{"formula": "monoclinic SnPb₂CGe₂", "sg": "C2", "xc": "GGA-PBEsol", "atomic volume [Å^3/atom]": 25.7}
{"formula": "Sn4Se5S3", "sg": "Cm", "xc": "SevenNet-l3i5 (machine-learned potential)", "atomic volume [Å^3/atom]": 27.0}
{"formula": "lacunar spinel GaTa₄Se₈ (0 0 1) surface", "case": "15.5 Å film", "xc": "GGA-PBEsol", "vacuum work function [eV]": 4.63}
{"formula": "Ag2CuAl", "sg": "P3m1", "case": "(11-20) surface, 8.5 Å film", "xc": "GGA-PBE", "vacuum work function [eV]": 4.35}
{"formula": "monoclinic In₂GaSe₃", "sg": "Cm", "case": "2D form, 2 layers", "xc": "PBE+D3(BJ)", "theoretical E_g^dir [eV]": 1.105}
{"formula": "ScBiSSeTe", "case": "2D form", "xc": "HSE06 hybrid DFT", "theoretical VBM–CBM gap [eV]": 1.26}
{"formula": "defect chalcopyrite CdGa₂Se₄", "sg": "I4̄", "xc": "DFT-LDA", "formation enthalpy [eV atom⁻¹]": -0.58}
{"formula": "WC-type VN", "xc": "GGA-PBEsol", "mean Fermi velocity ⟨v_F⟩ [10⁵ m/s]": 2.539}
{"formula": "orthorhombic Ta₂VC₃", "sg": "Immm", "xc": "optB88-vdW", "DOS near E_F (about ±0.2 eV) [states/eV per atom]": 0.436}
{"formula": "hexagonal ordered W₀.₂₅Mo₀.₇₅Te₂", "sg": "P6̄m2", "case": "neutral vacancy on the Te sublattice (VTe) (site 1 of 4), 36-atom cell, from the pure elements", "xc": "r2SCAN meta-GGA", "remark": "doubtful: it includes the strain energy of another functional's geometry", "formation energy [eV]": 1.91}
{"formula": "orthorhombic Ru₃Ni", "sg": "Cmc2₁", "xc": "DFT-LDA", "theoretical VBM–CBM gap [eV]": 0.00}
{"formula": "orthorhombic Li₂SiO₃ (1 1 0) surface", "sg": "Cmc2₁", "case": "4.7 Å film", "xc": "GGA-PBEsol", "theoretical E_g^dir [eV]": 3.925}